Simulation summary

Compound; Symmetry; System; Functional; Remark; Result
trigonal Zn2Ag2Cd3P4; P-3m1; -; HSE06; doubtful: it includes the strain energy of another functional's geometry; formation enthalpy 0.08 eV per atom
Ti8Ir3Cu5; P4mm; on the lattice of Ti8Co3Cu5; r2SCAN; -; density of electronic states g(E) within roughly 0.4 eV on either side of the Fermi level 0.767 states/eV per atom
monoclinic CuNCO; Cm; +3.6% uniaxial strain along [010], other dimensions held; r2SCAN; doubtful; orientationally averaged effective hole mass (harmonic average) 3.489 m_0
monoclinic Au3LaAs2; C2/m; -; r2SCAN; -; density of electronic states g(E) within roughly 0.4 eV on either side of the Fermi level 0.168 states/eV per atom
hexagonal Al3Ga2PdHg3; P-62m; on the lattice of Mg3PdGa2Al3; r2SCAN-L; -; density of electronic states g(E) within roughly 0.2 eV on either side of the Fermi level 0.360 states/eV per atom
monoclinic ordered Cd2Mn3Te0.5S1.5Se3; Pm; spins alternating (010) planes; PBEsol; -; average volume per atom 24.6 Å3/atom
orthorhombic ordered In0.5Ga0.5S0.5Te0.5; Ima2; at 1.5 GPa; PBEsol; -; average volume per atom 24.4 Å3/atom
C16H12N8Se2; P-1; at 4.5 GPa; SCAN0; -; computed Eg 3.52 eV
In4Ga2Se5S; P3m1; -; r2SCAN+D3(BJ); -; orientationally averaged effective hole mass (harmonic average) 0.262 m_0
CH4; I-43m; -; HSE06+D3; doubtful: two programs disagree under rev-vdW-DF2; average volume per atom 9.4 Å3/atom
C10H12N2O8S2; P-1; -2% biaxial strain in the (001) plane; HSE06+D3; -; distance from hydrogen to the furthest atom in its first coordination sphere 1.081 Å
monoclinic SnVHfS6; Cm; -; rev-vdW-DF2; -; "cell length a 13.08 Å; b lattice parameter 3.522 Å; unit-cell parameter c 8.394 Å; calculated density 4.785 g cm⁻³; average distance from each atom to its closest neighbor 2.452 Å; interaxial angle β in the conventional cell 104.1 deg"
trigonal ZnHg5Se3Te3; P3m1; -; PET-MAD-S 1.6 (machine-learned potential); -; formation enthalpy -0.29 eV per atom
hexagonal Ga2NbZr3C2; P-6m2; -; MACE-MPA-0 (machine-learned potential); -; formation enthalpy -0.71 eV per atom
rhombohedral GaCuSi2O6; R3; at 20 GPa; PBEsol; doubtful; orientationally averaged effective hole mass (harmonic average) 3.791 m_0
tetragonal CuCoTi; I4mm; -; RPA@PBEsol; doubtful: it includes the strain energy of another functional's geometry; relative total energy (Cmcm phase taken as zero) 38.02 meV atom⁻¹
1T-ZrS2; -; -; LDA; -; computed direct gap Eg,dir 1.278 eV
monoclinic C15H7Cl2N4O2; P2_1/c; at 2 GPa; HSE06+D3(BJ); doubtful: the cell isn't fully relaxed; electron band mass 0.97 m_0
cubic Ga4As3N; Pm-3m; -; PBEsol; -; formation enthalpy 0.26 eV per atom
orthorhombic Pt6PdFe5; Immm; -; EAM (force field); -; average volume per atom 13.2 Å3/atom
tetragonal V2TiGe2; P4/mbm; -; PET-MAD-S 1.6 (machine-learned potential); without LO-TO splitting; highest phonon wavenumber at q = 0 (without LO–TO splitting) 340 1/cm
monoclinic TiHf2Te6; C2/m; +2% biaxial strain in the (100) plane, other dimensions held; r2SCAN+D3(BJ); -; "average distance from each atom to its closest neighbor 2.834 Å; shortest bond length from Ti to its first coordination sphere 2.801 Å; distance from titanium to the furthest atom in its first coordination sphere 2.813 Å"
monoclinic ordered FeIn0.5Ga1.5Se4; C2; no spin; rev-vdW-DF2; doubtful: it includes the strain energy of another functional's geometry; relative energy vs. the run started from ferromagnetic order 937.4 meV per Fe atom
monoclinic ordered Mo0.75W0.25S3; Cm; -; LDA; -; orientationally averaged effective hole mass (harmonic average) 0.740 m_0